| Formula | Space group | System | Method | Remark | Result |
|---|---|---|---|---|---|
| CH3N(CH3)CHCH2 adsorbed on Al/Ni-terminated NiAl(110) | - | - | detailed balance with unit sticking on optB88-vdW//rev-vdW-DF2 | the same calculation in rev-vdW-DF2 missed its lab check on binding energies | log10 of the desorption rate constant in s⁻¹ at 200 °C 9.6; log10 of the desorption rate constant in s⁻¹ at 300 °C 11.1; log10 of the desorption rate constant in s⁻¹ at 400 °C 12.2 |
| monoclinic hafnium(IV) oxide | - | N–vacancy pair moving on the O sublattice, path: the lowest for long-range travel along one line, charge +1 | DFT (PBEsol) | a rival form or path lies close; not checked against measurements | pressure derivative of the migration barrier, dE_m/dP -3.2 Å^3; strain derivative of the migration barrier for biaxial strain in the (001) plane (tensile positive) 30 meV/%; change in migration barrier per unit tensile strain, uniaxial stress along [100] 11 meV/% |
| amorphous mixed oxide of indium, gallium and zinc in the atomic proportions 1:3:2 | - | In atom (neighbours O at 2.08, 2.09, 2.13, 2.24 and 2.27 Å; nearest metal Ga at 2.99 Å; 2.59 Å from the defect) at an O vacancy (charge +1; the missing O was bonded to 3 In and 1 Ga; nearest metals Ga at 1.8 Å, In at 2.4 Å, In at 2.5 Å, In at 2.6 Å and Zn at 3.0 Å) | r2SCAN meta-GGA | a learned potential made the glass; this form is never the stable one in HSE06 | spin-up minus spin-down s-electron count in the atomic PAW sphere 0.004 electrons; on-site p spin magnetisation within the PAW radius 0.000 electrons; d-orbital spin population in the atom's PAW sphere 0.001 electrons |
| amorphous mixed oxide of indium, gallium and zinc in the atomic proportions 3:1:2 | - | O atom (neighbours Zn at 1.90 Å (which has 4 O), In at 2.15 Å (5 O), In at 2.17 Å (6 O), In at 2.35 Å (6 O)), defect-free, quenched sample 3, 1 eV broadening, energy scale calibrated to ZnO's measured peak | r2SCAN with a full core hole | not checked against measurements; a learned potential made the glass | O K-edge absorption cross section at the 1st of 2 peaks 1.40 Mb; maximum cross-section σ_max of O K-edge absorption peak 2 of 2 0.77 Mb |
| fluorinated wurtzite-type ZnO(10-10) (restructured, F-bearing) after a surface HF uptake of 3.0 molecules/nm² | - | 1.34 nm² cell | rev-vdW-DF2//r2SCAN+rVV10 | a rebuilt layer, which a real surface needn't reach | vacuum level shift relative to the unmodified surface, referenced to the electrostatic potential deep in the slab -0.48 eV |
| bare Ru(0001) versus methylated amorphous SiO2 (SiOCH model) with 2.8 Si-CH3 per nm² and 1.4 OH per nm² | - | initial uptake of bis(2,4-dimethylpentadienyl)ruthenium after the inhibitor aniline (100 Pa; a full layer wherever it stays), precursor at 10 Pa | transition-state theory on rev-vdW-DF2//r2SCAN+rVV10 (no better than guessing on published processes) | this method missed its lab check on sticking probabilities; first steps on ideal surfaces, not a film's selectivity; one patch of a glass that a learned potential made; the slab may have a lower form; this approach missed its lab check on selectivity; uptake on Ru(0001) may be too high; uptake on SiOCH is rough | log10 of the uptake rate ratio of Ru(0001) to SiOCH at 150 °C 4.4; log10 of the uptake rate ratio of Ru(0001) to SiOCH at 250 °C 3.2; log10 of the uptake rate ratio of Ru(0001) to SiOCH at 350 °C 2.3 |
| gas-phase reaction Mo(NtBu)2Et2 → Mo(NtBu)2Et + Et | - | - | a collision-limit estimate on ωB97M-V//PBE0-D3(BJ) | not checked against measurements | maximum possible log10 k∞ at 200 °C, k∞ in s⁻¹ -8.2; maximum possible log10 k∞ at 300 °C, k∞ in s⁻¹ -3.2; maximum possible log10 k∞ at 400 °C, k∞ in s⁻¹ 0.3 |
| CH2C(C)N(ads) → CH2CC(ads) + N(ads) on Al-terminated Al3Ta(110) | - | - | harmonic transition-state theory on optB88-vdW//rev-vdW-DF2 | the same calculation in rev-vdW-DF2 missed its lab check on barriers | log10 k_fwd (s⁻¹) at 200 °C 0.5; log10 k_fwd (s⁻¹) at 300 °C 2.8; log10 k_fwd (s⁻¹) at 400 °C 4.5; log10 of the reverse rate coefficient in s⁻¹ per surface site at 300 °C, for unit coverages of the reacting species 5.7 |
| monoclinic (P21/c) ZrO2 with Lu on 6.25% of the cation sites and compensating vacancies on 1.56% of the O sites | - | clamped to the polar phase's (111) plane at +2% biaxial strain, in its own lowest orientation, one quasi-random Zr30Lu2O63 cell | r2SCAN meta-GGA | not checked against measurements | short lattice constant of the pseudocubic cell 5.003 Å; intermediate edge length of the pseudocubic cell 5.165 Å; max(apc, bpc, cpc) 5.355 Å |
| wurtzite GaN | P63mc | Ge on Ga's site next to interstitial N, charge 0, Cs symmetry, local vibrational mode: the 2nd highest of 5, mostly of atoms other than the defect's N | r2SCAN meta-GGA | - | fractional contribution to the kinetic energy of the mode from one nitrogen atom located 1.43 Å from the defect nitrogen 0.86; mode kinetic energy fraction on the defect N 0.04; fractional contribution to the mode kinetic energy from a Ge atom in the neighbourhood of the defect 0.04; fractional contribution to the mode kinetic energy from a Ga atom in the neighbourhood of the defect 0.03 |
| tailed-C7 adsorbed on Rh(111) | - | tailed-C7: a ring of six bare carbon atoms with a seventh on it | optB88-vdW//rev-vdW-DF2 | the same calculation in rev-vdW-DF2 missed its lab check | formation energy ΔEf with respect to gaseous CH4 and H2 13.33 eV |
| otherwise clean silicon (001)-(2×1) surface | - | reaction H* + H* → H2(g) (recombinative desorption) at the two atoms of one dimer (Si-H and C-H), 2.36 nm² cell | HSE06-D3(BJ)//r2SCAN+rVV10 | r2SCAN+rVV10 missed its lab check on barriers | activation energy 2.81 eV; Ea,rev (from adsorbed products) 0.60 eV |
| adatom-bearing Co(0001) | - | reaction Co(PF3)2* + PF3(g) → Co(PF3)3* at the added Co atom (originally bonded to 3 Co), 1.31 nm² cell | RPBE//r2SCAN+rVV10 | not checked against measurements; a state may be metastable | ligand uptake energy (negative = exothermic) -0.76 eV |
| elemental silicon-I | - | Au_Si-B_Si, charge 0, spin 1, about C1 symmetry, nucleus: Si with 3 Si at 2.34 to 2.37 Å and 1 Au at 2.49 Å, 4.07 Å from the atom with the most spin | DD-PBE0 on HSE06 geometries | the ground state is unsure; the isotropic part lacks core polarization | isotropic hyperfine interaction with the ²⁹Si nucleus -56.8 MHz; silicon-29 dipolar hyperfine coupling constant (A∥ − A_iso)/2 -13.1 MHz |
| single gas-phase pair of neutral Sc and Nb atoms | - | lowest electronic state found, spin-unrestricted | scalar-relativistic Hartree-Fock | unlike r2SCAN's | net number of unpaired spins at a separation of 2 Å 4 |
| amorphous mixed oxide of indium, gallium and zinc in the atomic proportions 2:1:2 | - | O atom (bonded to 1 In and 2 Ga at 1.78 to 2.15 Å), defect-free, quenched sample 4 | r2SCAN with semicore states | such values missed their lab check; a learned potential made the glass | ¹⁷O quadrupole coupling C_Q (eQV_zz/h) 4.42 MHz |
| amorphous Si3N4 with surface densities of 4.3 NH2 and 4.3 NH per nm² | - | reaction N-H* + Hf(NMe2)4 → N-Hf(NMe2)3* + HNMe2 (Hf(NMe2)4 = tetrakis(dimethylamido)hafnium) at a full inhibitor layer of 1,2,4-triazole (bound by triazole + NH2* → C2H2N3* + NH3; 3.4 per nm²), less one molecule per cell,, 1.16 nm² cell | rev-vdW-DF2//r2SCAN+rVV10 | not checked against measurements; its edge-sharing tetrahedra may be unusually reactive; one patch of a glass that a learned potential made; the slab has a lower form | ETS relative to the separated reactants 0.11 eV; barrier height measured from the adsorbed state 1.17 eV; ΔETS = ETS(with inhibitor) − ETS(without inhibitor), best site on each surface 0.74 eV; reaction energy from the separated reactants to the adsorbed products -0.04 eV; overall energy change of reaction from isolated reactants to isolated products -0.16 eV |
| aqueous conversion of [Cu(C3H4N2)(H2O)2]⁺ (distorted T-shaped, singlet, ligand bound by 1 ring N, protonated at ring N) to [Cu(C3H4N2)(H2O)]⁺ (linear, singlet, ligand bound by 1 ring N, protonated at ring N) | - | balanced by liquid water; ligand, in any protonation state: imidazole | r2SCAN-D4/SMD//B3LYP-D4 with no outer waters | not checked against measurements | change in standard Gibbs free energy at 25 °C -0.1 kJ/mol |
| capacitor at V = 0 (film: wurtzite Al0.67Sc0.33N (0001), both electrodes: VN (111) with N termination) | - | 8 cation planes thick, ordered alloy with zigzag chains of the rarer cation, rock-salt VN strained to fit the film, abrupt single-domain model, planes counted from the interface that the polarization points away from | r2SCAN+rVV10 | not checked against measurements; an electrode reconstructed | out-of-plane polar off-centering of cations relative to anions in cation plane 1 0.39 Å; out-of-plane polar off-centering of cations relative to anions in cation plane 2 0.50 Å; out-of-plane polar off-centering of cations relative to anions in cation plane 3 0.50 Å; out-of-plane polar off-centering of cations relative to anions in cation plane 4 0.50 Å; out-of-plane polar off-centering of cations relative to anions in cation plane 5 0.50 Å; out-of-plane polar off-centering of cations relative to anions in cation plane 6 0.48 Å |
| amorphous SiO2 surface bearing 4.1 OH groups per nm² | - | reaction O-[C3H9Si]* + Ta(NMe2)5 → O-Ta(NMe2)4* + [C3H9Si]NMe2 (Ta(NMe2)5 = pentakis(dimethylamido)tantalum) at a full inhibitor layer of (dimethylamino)trimethylsilane (bound by SiMe3(NMe2) + H* → SiC3H9* + C2H7N; 2.8 per nm²), less one molecule per cell,, 1.45 nm² cell, gas at 10 Pa | transition-state theory on rev-vdW-DF2//r2SCAN+rVV10 | not checked against measurements; a higher saddle may lie on the way; one patch of a glass that a learned potential made; the slab has a lower form; with estimated vibrations | log10 of the forward rate constant from the adsorbed state (s⁻¹) at 250 °C -18.6 |
| NaTl-type LiZn | Fd-3m | (110) top surface, current in that plane and perpendicular to [1-10], single crystal with fully diffuse surfaces | r2SCAN + a Boltzmann size-effect model | not checked against measurements; its bulk resistivity comes from a calculation that missed its lab check | ρ(295 K) of a square wire, w = h = 5 nm 23.8 μΩ cm; ρ(295 K) of a square wire, w = h = 10 nm 15.5 μΩ cm; ρ(295 K) of a square wire, w = h = 20 nm 11.2 μΩ cm |
| NH* → H* + N* dissociation on Si-terminated RhSi(011) (MnP type, axes b < a < c) | - | - | rev-vdW-DF2 | - | N–H distance in the transition state, breaking bond 1.70 Å; abs(ν_imag) at the TS, rigid slab 986 1/cm; net Bader charge of the adsorbate at the transition state -1.21 e; ZPVE correction to the forward barrier height -0.16 eV |
| Cl_Sc substitutional defect at the Al3Sc(111)/Ti(0001) coincidence-lattice interface | - | one solute atom per 0.87 nm², matched at 1:4 surface cells, rotated by 0°, Ti strained by -1.6% and -1.6% | r2SCAN meta-GGA | this method missed its lab check; an idealized interface, with no sites tried inside the Ti; the conductor would break within itself first | ΔW_sep per solute atom (Rice-Wang), solute on the Ti fracture surface, negative for embrittlement -1.54 eV; segregation-induced change in ideal work of fracture per unit area, solute ending up on the Ti fracture surface -0.28 J m-2 |
| clean NiSi(010) surface (indexed in Pnma with b as the shortest axis) | - | N atom (bonded to H, C and N, and to Ni of the surface) of intact adsorbed benzotriazole, coverage 0.89 per nm² | PBEsol ΔSCF on r2SCAN+rVV10 geometries | not checked against measurements; the thin slab distorts; the surface is metastable, as it has a lower form | core-level N 1s binding-energy shift (relative to N bonded to H, C and N in gaseous benzotriazole, after adding the adsorbate-free surface's work function) -1.72 eV |
| the gas-phase dissociation MoCl5(NHMe)⁻ → MoCl4(NHMe)⁻ + Cl | - | - | ωB97M-V//ωB97X-D3(BJ) | not checked against measurements; far from the other functionals | dissociation energy at 0 K 1.73 eV |
| the gas-phase ion-pair formation e⁻ + Pt(CO)2(PH3) → Pt(CO)(PH3)⁻ + CO⁺ + e⁻ | - | - | B2GP-PLYP-D3(BJ)//ωB97X-D3(BJ) | not checked against measurements | thermochemical onset at 0 K 14.97 eV |
| amorphous mixed oxide of indium, gallium and zinc in the atomic proportions 5:1:3 | - | Zn atom (bonded to 4 O; 3.87 Å from the defect) at an O vacancy holding two H (charge +2; as one H on metal and a hydroxyl; the missing O was bonded to 2 In and 1 Zn; nearest metals In at 2.0 Å, In at 2.1 Å, Zn at 2.3 Å, In at 3.2 Å and Zn at 3.3 Å) | HSE06 on r2SCAN geometries | such values missed their lab check; a learned potential made the glass | zinc-67 quadrupolar coupling C_Q -31.5 MHz |
| the reaction Ni(iPr-dad)2(g) + Si2H6(g) → NiSi2(s) + iPr-dad(g) + CH3CHCH2(g) + CH2CCH2(g) + 2 HCN(g) + 5 H2(g) | - | iPr-dad: 1,4-diisopropyl-1,4-diazabutadiene | RPBE//rev-vdW-DF2 | this method missed its lab check, putting depositions too far uphill | reaction energy (electronic) 3.30 eV; Gibbs free energy change at 200 °C for gaseous reactants and products each at 1 bar -3.24 eV; Gibbs free energy change at 300 °C for gaseous reactants and products each at 1 bar -4.41 eV; Gibbs free energy change at 400 °C for gaseous reactants and products each at 1 bar -5.58 eV |
| amorphous InGaZnO4 | - | Ga atom (bonded to 4 O; 3.66 Å from the defect) at an O vacancy holding one H (charge +1; as H on metal; the missing O was bonded to 1 In and 3 Zn; nearest metals Zn at 1.8 Å, Zn at 2.0 Å, In at 2.2 Å, Zn at 2.6 Å and Ga at 3.3 Å) | r2SCAN meta-GGA | such values missed their lab check; a learned potential made the glass | C_Q (e²qQ/h) of ⁷¹Ga 11.3 MHz; electric field gradient asymmetry parameter 0.20 |
| CH3CH2I(ads) on Pt(111) | - | - | detailed balance with unit sticking on rev-vdW-DF2 | this method missed its lab check on binding energies | log10 of the desorption rate constant in s⁻¹ at 200 °C 3.9; log10 of the desorption rate constant in s⁻¹ at 300 °C 6.0; log10 of the desorption rate constant in s⁻¹ at 400 °C 7.4 |
| molybdenum | Im-3m | freestanding (100) thin film (t = 0.95 nm), 6 atomic layers | PBEsol + non-self-consistent spin-orbit coupling on rescaled r2SCAN geometries | - | electronic density of states at the Fermi energy, N(EF) 0.875 states/(eV atom) |
| Ir(111) (clean surface) | - | C atom (bonded to H and 2 C, and to Ir of the surface; one of 4 alike) of intact adsorbed benzotriazole, coverage 0.98 per nm² | PBEsol ΔSCF on r2SCAN+rVV10 geometries | not checked against measurements | core-level C 1s binding-energy shift (relative to C bonded to H and 2 C in gaseous benzotriazole, 1.38 and 1.41 Å from its heavy neighbours, after adding the adsorbate-free surface's work function) -0.42 eV |